Calculated properties

| crystal | symmetry | theory | net moment [μB per atom] |
|---|---|---|---|
| LiSbO3 | R3c | hybrid DFT (HSE06) | 0.00 |